Calculations on an arsenic interstitial defect (As$_\text{i}$) in zinc-blende gallium phosphide (F$\bar{4}$3m, No. 216) with DD-RSH-CAM (remark: the guest may have taken a host atom's site) yield a shortest As–Ga bond length, q = 0 of 2.39 angstrom. With harmonic transition-state theory on r2SCAN+rVV10//rev-vdW-DF2, we obtain for the reaction WOCl4* → WCl4* + O* on Si-terminated tetragonal WSi2(112) precovered with 12.1 O per nm² (1.24 nm² cell) (remark: the same calculation in rev-vdW-DF2 missed its lab check on clean surfaces' barriers; the barrier may be far too high, as the path may not begin at the reactant's lowest pose; the surface itself rearranges; the layer rearranges into a higher form than its reference, and a lower one may exist; may include a further rebuilding of the surface; may be too fast, as any rise to the separated fragments isn't counted) a log10(s$_{r}$) at 300 °C, with s$_{r}$ the reactive sticking coefficient without blocking by the layer of -7.4. Calculations on a C vacancy with added 2 H near the interface of SiO2 on the polar faces of 4H-SiC (3.8 Å inside 4H-SiC from interface 1, SiO$_{2}$/4H-SiC on the (0001) Si face) with DFT (r2SCAN) (remark: one site in one model; this method missed its lab check) yield a Si-H bond length, charge state 0 of 1.469 angstrom, a harmonic Si-H stretch frequency at charge 0 of 2178 cm-1, an anharmonically corrected Si-H stretching frequency, q = 0 of 2104 cm-1, a harmonic Si–D stretching frequency, charge state 0 of 1567 cm-1 and an anharmonic Si-D stretch wavenumber at charge state 0 of 1527 cm-1. With r2SCAN+rVV10//rev-vdW-DF2, we obtain for Ni–ligand bond scission in Ni(CH$_{3}$CH(CH$_{3}$)NCHCHNC(CH$_{3}$)CH$_{3}$)* forming Ni* and CH$_{3}$CH(CH$_{3}$)NCHCHNC(CH$_{3}$)CH$_{3}$* on Ni$_{2}$Al$_{3}$(10$\bar{1}$1) with Al termination (remark: this method puts whole depositions too far uphill) a ΔE$_{r}$ (each adsorbed species calculated separately) of -0.21 eV. With hybrid DFT (HSE06), we obtain for a barium dopant on a strontium site (BaSr) in ferroelectric strontium bismuth tantalate (remark: this charge state isn't settled) a shortest Ba–O bond length, q = +2 of 2.60 angstrom and a barium displacement from the lattice site in the +2 charge state of 0.08 angstrom. With r2SCAN+rVV10, we obtain for the reaction Si-O + H2S → Si-SH + H-O of one molecule with one Si-O bond in vitreous La$_{2}$Si$_{2}$O$_{7}$ (at one 1.65 Å bond picked for a low transition state, with the attacked Si bonded to 4 O, and the leaving O to 1 Si and 2 La at angles of 96° and 108° to the bond, before the molecule comes) (remark: a learned potential made the glass) a Bader atomic charge Q of the attacked silicon centre of 3.19 e and a q$_{Bader}$(leaving O) of -1.52 e. With PBEsol on r2SCAN geometries, we obtain for a chromium dopant on a tantalum site (CrTa) in hexagonal TaN (tantalum nitride) (P$\bar{6}$m2, No. 187) a Cr magnetic moment of 0.93 μ_B. With r2SCAN on r2SCAN+rVV10 geometries, we obtain for one He atom in amorphous SnO2 (at one cell's bottleneck, in a ring of 5 Sn and 5 O atoms, centred 1.44 Å from the nearest atom of the undisturbed glass, closest contact He to O 1.98 Å) (remark: not checked against measurements; a learned potential made the glass) a gas permeation barrier, taken as the maximum insertion energy along the easiest path through the glass with respect to the free gas of 1.75 eV and a diffusion barrier (highest point on the lowest-barrier path through the glass, relative to the lowest-energy site) of 1.71 eV. With hybrid DFT (HSE06), we obtain for a carbon dopant on an oxygen site paired with a copper interstitial defect (C$_\text{O}$–Cu$_\text{i}$) in α-quartz silica (P3$_{2}$21, No. 154) (μ$_{tot}$(q = +3) = 0 μB, μ$_{tot}$(q = +2) = 1 μB, q = +2 in a metastable atomic configuration) (remark: the same atoms are lower as another defect; the pair isn't bound at some charges; an unsure charge correction) a configuration coordinate displacement ΔQ for the +3/+2 transition of 7.02 amu^½ Å and a maximum atomic displacement between charge states +3 and +2 of 0.81 angstrom. Calculations on an O atom (bonded to 2 Ga and 1 Zn; 3.10 Å from the defect) at an O vacancy (charge +2; the missing O was bonded to 1 In and 2 Ga; nearest metals Ga at 2.3 Å, Ga at 2.4 Å, In at 2.6 Å, Zn at 2.8 Å and Ga at 3.1 Å) in amorphous In-Ga-Zn oxide (In:Ga:Zn = 2:3:1) with DFT (r2SCAN) (remark: not checked against measurements; a learned potential made the glass; includes a lasting rearrangement of the glass; without the cell's charged background, about 0.2 eV higher per unit of positive charge; with the core hole its sign may differ) yield a ΔE$_{B}$(O 1s, initial state) with respect to the pristine-film O average of -0.01 eV and an O 1s BE shift (initial state only, same atom, defective minus pristine) of -0.11 eV. With DFT (r2SCAN), we obtain for an In atom (bonded to 6 O; 3.38 Å from the defect) at interstitial H (charge +1; as a hydroxyl; nearest metals Ga at 2.4 Å, Zn at 2.5 Å, Ga at 3.2 Å, Ga at 3.3 Å and In at 3.4 Å) in a-InGaZnO$_{4}$ (cooling rate 270 K/ps) (remark: such values missed their lab check, which had only other elements; a learned potential made the glass; the sign means little, as η is near 1) a ¹¹⁵In quadrupolar coupling constant C_Q of 164 MHz and an EFG asymmetry parameter η of 0.92. Calculations on the reaction O-H* + O-Ti(NMe2)3* → (O)2Ti(NMe2)2* + HNMe2 (later ligand exchange; following O-H* + Ti(NMe2)4 → O-Ti(NMe2)3* + HNMe2; the grafted Ti is bonded to one O and one OH of the surface) on hydroxylated hexagonal La2O3(0001), with 10.0 OH per nm² (1.20 nm² cell) with r2SCAN+rVV10 (remark: not checked against measurements; other bonds change too) yield an energy of reaction to the separated products of 0.06 eV. Calculations on a Zr atom (bonded to 6 O at 1.96 to 2.35 Å; 2.0 Å from the defect's centre; 0.3 Å into the amorphous SiO2 from the SiO2/Hf0.5Zr0.5O2 interface nearest the channel's lower face) at an O vacancy (charge 0; 0.1 Å into the amorphous SiO2 from the SiO2/Hf0.5Zr0.5O2 interface nearest the channel's lower face) in a stack of Hf$_{0.5}$Zr$_{0.5}$O$_{2}$/SiO$_{2}$/Si(001) with PBEsol ΔSCF on HSE06 geometries (remark: atoms' shifts narrowly missed their lab check; one small model of the interface; without the defect, a final state kept from drawing electrons into an empty level; a final state kept from drawing electrons into an empty level) yield a change in the same atom's Zr 3d binding energy on introducing the defect of -0.88 eV, a contribution of initial-state effects to the zirconium 3d XPS shift compared with the same atom without the defect of -0.37 eV and a screening part of the defect-induced Zr 3d core-level shift (same atom, with vs. without the defect) of -0.51 eV. Calculations on the reaction of In(CH$_{3}$)Cl$_{2}$ with HCl to form InCl$_{3}$ and CH$_{4}$ in the gas phase with CCSD(T)//ωB97X-D3(BJ) (remark: the same calculation in ωB97M-V missed its lab check on activation energies; its basis overbinds saddles with such heavy atoms, so the barrier is probably too low) yield a 298 K activation enthalpy for the singlet channel measured from the separated-reactant asymptote of 56.3 kJ/mol. Calculations on P on Ga's site in zinc-blende GaAs (F-43m) with DD-RSH-CAM (remark: unreliable, as a larger cell changes the relaxation energy greatly) yield a relaxation energy for electron capture in charge state +2 of 0.22 eV. Calculations on gaseous GeCl2(SMe2) (name: dichloro(dimethyl sulfide)germanium) with CCSD(T)//ωB97X-D3(BJ) (remark: not checked against measurements) yield a vertical ionization energy of 9.02 eV, an adiabatic ionization energy of 8.41 eV, an adiabatic electron affinity for forming the anion as weakly bound fragments of 1.01 eV and a VDE (fragmented anion, loosely held together) of 1.96 eV. Calculations on a Co atom (bonded to 5 C, and to Mo of the surface) of intact adsorbed dicobalt hexacarbonyl tert-butylacetylene on bare Mo(110) slab (adsorbed at a surface density of 0.65 × 10¹⁴ per cm²) with r2SCAN on r2SCAN+rVV10 geometries (remark: partly dissociated, with a bond stretched by over 18%) yield a ground-state Bader charge of Co of 0.44 e, a Bader charge of Co with the core hole (hole charge included) of 0.31 e and an increase in the adsorbate's Bader electron population with the core hole (an overestimate of the charge transfer) of 0.95. Calculations on calcium and hafnium co-doped AlN, hexagonal BN-like polymorph with planarity enforced, 8.33% and 8.33% of cation sites respectively (epitaxial constraint: wurtzite-phase (0001), biaxial strain 0%, single quasirandom configuration, Al$_{40}$Ca$_{4}$Hf$_{4}$N$_{48}$) with r2SCAN+rVV10 yield an effective coordination number of nitrogen of 3.3 and an average bond length l$_{av}$ of N of 1.859 angstrom. With DFT-PBEsol, we obtain for the band of the rock of CH3 bonded to Si (mixed with the wag of SiH2 bonded to C and Ge; 2 modes per cell) at the reacting site after the step SiH3CH3(g) → SiH2CH3* + H* (at the two atoms of one dimer (bare Si and bare Ge)) on clean (2 × 1) Si(001) surface (cell area 2.4 nm²) (remark: not checked against measurements; the product may have lower forms) an infrared band strength per cell for out-of-plane polarisation of 100 km/mol. With r2SCAN+rVV10, we obtain for t-phase Hf$_{0.5}$Zr$_{0.5}$O$_{2}$ (P42/nmc) with 6.25% Sr (cation-site basis) and 3.12% compensating O vacancies (O-site basis) (ε$_{xx}$ = ε$_{yy}$ = +2% referred to the polar phase's (001) plane, this phase's own lowest-energy orientation, one SQS realization, Hf$_{15}$Zr$_{15}$Sr$_{2}$O$_{62}$) (remark: this method missed its lab check; the tetragonal cell is distorted, and is tetragonal only on average) an energy difference from the polar Pca2_1 film, E − E$_{film}$(Pca2_1) of -6.7 meV per formula unit. With r2SCAN ΔSCF, we obtain for a barium dopant on a hafnium site paired with a lithium interstitial defect (Ba$_\text{Hf}$–Li$_\text{i}$) in monoclinic hafnium oxide (charge -1, atom: Ba with 8 O at 2.37 to 3.28 Å, part of the defect) (remark: such values missed their lab check, which had only other elements) a Ba 3d XPS chemical shift vs. Ba on the Hf site (q = -2) of 0.37 eV, a Ba 3d initial-state CLS vs. Ba_Hf (q = -2) of 0.36 eV and a Ba 3d XPS shift due to final-state effects (referenced to barium substituting for hafnium in the -2 charge state) of 0.01 eV. With transition-state theory on HSE06-D3(BJ)//r2SCAN+rVV10 with a ωB97M-V cluster correction, we obtain for the etch step (*Ge)2(*GeH)GeH + H2O(g) + H2O(g) → (*Ge)2GeH(OH) + *GeH2 + H2O(g) (H2O breaking the Ge-Ge dimer bond, with a second H2O as the proton's relay) on (2×1)-reconstructed Ge(100) surface with each dimer atom capped by a single H (1.28 nm² surface cell) (remark: r2SCAN+rVV10 missed its lab check on barriers) a log10 of the rate constant in s⁻¹ for passage from the adsorbed state through the TS at 25 °C of -12.1, a log10 of the rate constant in s⁻¹ for passage from the adsorbed state through the TS at 250 °C of -2.3 and a log10 of the rate constant in s⁻¹ for passage from the adsorbed state through the TS at 600 °C of 2.9. Calculations on a surface Ti atom (bonded to 8 Si, and to Cl and P of the adsorbate; 0.1 Å above the adsorbate-free surface's top heavy atom) beside reacted PCl3 (split into P (on Si and Ti) and 3 × Cl (on Ti)) on bare C54-TiSi2(001) (coverage 0.64 per nm²) with PBEsol ΔSCF on r2SCAN+rVV10 geometries (remark: its lab check passed, but had no case like this; the thin slab distorts; the surface is metastable, as it has a lower form; its calibration, in a metal, may not carry over; other products may be lower) yield a binding energy of the Ti 2p3/2 photoemission line (zero at the Fermi level, calibrated using one measured line) of 454.26 eV. With DD-RSH-CAM, we obtain for a vanadium dopant on an indium site in monoclinic ordered In$_{0.125}$Al$_{0.875}$N (Cm, No. 8) (ordered phase of the alloy) (remark: this method missed its lab check) a maximum stable charge state of 2 e and a lowest stable defect charge state of 0.00 e.